Relaxed structures from a DFT study of the aqueous equilibrium [Sr(C2O4)(H2O)6] ⇌ [Sr(C2O4)(OH)(H2O)5]⁻ + H⁺; ligand, in any protonation state: oxalate

They can include metastable forms and fragments. Learned potentials proposed many of the starting structures.

A dissolved species (2 C, 13 H, 11 O and 1 Sr atoms, charge -1, singlet), relaxed in B3LYP-D4 in a continuum of water:
27
pbc="F F F"
Sr -0.027 0.149 -0.111
O -1.483 -0.41 1.848
C -2.212 -1.443 1.943
O -3.233 -1.677 1.247
C -1.76 -2.523 2.948
O -0.701 -3.146 2.637
O -2.459 -2.711 3.97
O -0.934 2.464 -1.078
O -2.24 -0.733 -1.137
O 0.55 -2.292 0.418
O 2.644 0.241 -0.178
O 0.861 2.23 1.265
O 1.708 2.465 -1.257
O 0.728 0.411 -2.646
H 1.442 -2.666 0.379
H -1.397 2.445 -1.929
H 2.559 1.123 -0.647
H 2.241 3.191 -1.609
H 1.553 2.092 1.928
H 1.397 -0.192 -3.003
H -2.272 -1.41 -1.83
H 3.106 -0.343 -0.797
H 1.226 1.235 -2.373
H 1.331 2.549 0.443
H -2.771 -1.094 -0.385
H 0.128 -2.662 1.246
H 0.015 2.706 -1.29

A dissolved species (2 C, 11 H, 10 O and 1 Sr atoms, charge -1, singlet), relaxed in B3LYP-D4 in a continuum of water:
24
pbc="F F F"
Sr 0.076 -0.208 -0.254
O -0.746 1.074 1.821
C 0.036 1.393 2.765
O -0.263 2.072 3.768
C 1.526 0.874 2.634
O 1.805 0.239 1.576
O 2.314 1.123 3.572
O -0.048 -2.255 1.409
O 0.068 -0.04 -3.096
O 1.209 2.066 -0.94
O -2.055 1.394 -0.622
O -1.928 -1.787 -0.928
O 1.663 -1.466 -1.701
H 0.678 -2.296 2.052
H 1.433 2.699 -0.241
H 0.789 -0.668 -2.729
H -2.929 1.037 -0.842
H -1.847 -2.753 -0.89
H 2.615 -1.337 -1.816
H -0.18 -3.172 1.124
H 0.865 2.608 -1.666
H -2.421 -1.612 -1.744
H -2.103 1.622 0.324
H -0.554 -0.606 -3.575

A dissolved species (2 C, 9 H, 9 O and 1 Sr atoms, charge -1, singlet), relaxed in B3LYP-D4 in a continuum of water:
21
pbc="F F F"
Sr 0.048 -0.108 -0.137
O -0.913 1.964 0.885
C -1.25 2.006 2.108
O -1.69 3.003 2.714
C -1.086 0.655 2.918
O -1.412 0.651 4.122
O -0.629 -0.331 2.266
O 1.29 0.926 -2.279
O 2.358 0.436 0.9
O 1.249 -2.374 -0.429
O -1.197 0.265 -2.375
O -2.023 -1.64 -0.851
H 0.342 0.736 -2.582
H 1.869 0.394 -2.844
H 2.465 0.675 1.834
H 3.067 0.907 0.436
H 2.205 -2.504 -0.334
H 0.943 -3.118 -0.97
H -1.827 0.981 -2.541
H -1.918 -2.53 -1.218
H -1.892 -0.995 -1.622

A dissolved species (2 C, 13 H, 11 O and 1 Sr atoms, charge -1, singlet), relaxed in B3LYP-D4 in a continuum of water:
27
pbc="F F F"
Sr -0.049 -0.414 -0.377
O 1.629 0.297 1.405
C 1.29 0.813 2.509
O 0.693 0.212 3.44
C 1.58 2.316 2.694
O 2.514 2.649 3.459
O 0.827 3.101 2.042
O -0.956 -1.349 1.907
O -2.701 -0.391 -1.086
O 2.143 -1.507 -1.276
O -0.976 1.872 0.465
O 1.192 1.494 -1.949
O -0.835 0.126 -2.786
O -0.503 -2.964 -0.775
H -0.423 -0.887 2.602
H -1.882 -1.226 2.165
H -2.156 -0.222 -1.924
H -3.13 -1.249 -1.219
H 2.139 -2.312 -1.817
H 2.848 -0.957 -1.651
H -0.346 2.373 1.057
H -1.836 1.914 0.908
H 0.946 2.414 -1.774
H 0.424 1.099 -2.477
H -0.683 -0.477 -3.528
H -1.27 -3.375 -0.347
H -0.482 -3.346 -1.666

A dissolved species with 12 outer waters (2 C, 35 H, 22 O and 1 Sr atoms, charge -1, singlet), relaxed in B3LYP-D4 in a continuum of water:
60
pbc="F F F"
Sr -0.103 0.159 -0.128
O -0.351 0.966 2.29
C 0.491 1.824 2.678
O 0.237 2.827 3.381
C 1.961 1.596 2.174
O 2.087 0.758 1.235
O 2.878 2.252 2.714
O 0.198 -2.046 1.413
O -1.064 0.397 -2.702
O 0.986 2.426 -1.034
O -2.05 1.959 -0.041
O -2.38 -1.242 -0.21
O 1.126 -1.556 -1.555
H -0.118 -2.089 2.35
H 1.955 2.348 -0.923
H -0.85 -0.445 -3.171
H -2.905 1.713 -0.43
H -2.077 -2.111 -0.557
H 1.819 -2.027 -1.065
H -0.23 -2.785 0.943
H 0.878 2.503 -2.005
H -2.958 -0.835 -0.895
H -2.243 2.428 0.803
H -0.523 1.066 -3.177
O -0.07 -1.908 -3.871
H -0.644 -2.685 -3.809
H 0.473 -1.914 -3.026
O 0.914 1.98 -3.778
H 1.62 1.296 -3.645
H 1.115 2.44 -4.606
O -4.023 -1.189 1.979
H -4.216 -2.096 2.26
H -3.427 -1.284 1.195
O 5.3 2.488 1.379
H 5.044 2.198 0.484
H 4.462 2.378 1.89
O -0.774 -3.367 -0.889
H -0.809 -4.136 -1.475
H -0.044 -2.776 -1.238
O -2.371 0.036 3.838
H -1.704 0.502 3.275
H -3.003 -0.361 3.193
O -0.641 -2.08 4.014
H -1.127 -2.884 4.252
H -1.313 -1.351 4.044
O -2.365 3.374 2.378
H -3.017 2.916 2.93
H -1.503 3.203 2.826
O 2.861 -2.569 0.815
H 1.937 -2.4 1.114
H 2.965 -3.53 0.872
O 2.651 0.055 -2.951
H 3.182 -0.484 -3.555
H 2.061 -0.599 -2.436
O 3.722 1.498 -0.818
H 3.252 1.1 -0.047
H 3.471 0.942 -1.591
O -3.663 0.422 -1.984
H -4.296 0.198 -2.682
H -2.782 0.502 -2.428

A dissolved species with 12 outer waters (2 C, 37 H, 23 O and 1 Sr atoms, charge -1, singlet), relaxed in B3LYP-D4 in a continuum of water:
63
pbc="F F F"
Sr 0.15 -0.19 -0.248
O 1.803 0.821 1.532
C 1.523 1.144 2.716
O 1.179 0.357 3.638
C 1.557 2.652 3.061
O 2.34 3.045 3.958
O 0.764 3.389 2.403
O -0.497 -1.174 2.15
O -2.544 -0.032 -0.163
O 2.16 -1.944 -0.152
O -0.334 2.354 0.163
O 2.173 0.839 -1.765
O -0.649 -0.06 -2.676
O -0.636 -2.698 -0.852
H 0.154 -0.82 2.803
H -0.461 -2.153 2.18
H -2.909 -0.783 -0.679
H -2.882 -0.189 0.75
H 2.112 -2.511 -0.949
H 3.017 -1.468 -0.224
H -0.032 2.761 1.015
H -1.244 2.658 -0.04
H 1.895 1.766 -1.966
H 2.089 0.345 -2.611
H -1.413 -0.631 -2.839
H -1.552 -2.715 -1.205
H -0.035 -3.034 -1.555
O 4.118 1.366 5.181
H 3.47 1.963 4.73
H 4.884 1.929 5.365
O -1.238 2.346 -3.303
H -1.543 2.386 -4.221
H -1.02 1.353 -3.107
O -3.349 -2.477 -1.234
H -3.603 -2.898 -0.377
H -3.988 -2.783 -1.895
O 1.457 -3.228 -2.557
H 1.706 -4.003 -3.081
H 1.503 -2.443 -3.165
O 0.647 6.063 2.947
H -0.051 6.391 2.361
H 0.696 5.092 2.757
O -2.858 2.589 -1.036
H -2.876 1.642 -0.767
H -2.381 2.58 -1.898
O -3.624 -3.392 1.338
H -2.7 -3.709 1.495
H -4.207 -4.102 1.644
O 4.329 -0.201 -0.47
H 5 -0.456 -1.119
H 3.654 0.309 -0.983
O 1.441 -0.859 -3.833
H 0.518 -0.548 -3.45
H 1.426 -0.694 -4.786
O 1.028 3.324 -2.056
H 0.618 3.13 -1.181
H 0.295 3.093 -2.672
O -3.216 -0.797 2.411
H -3.506 -1.695 2.143
H -2.238 -0.891 2.489
O -0.93 -3.851 1.557
H -0.472 -4.692 1.702
H -0.72 -3.57 0.628
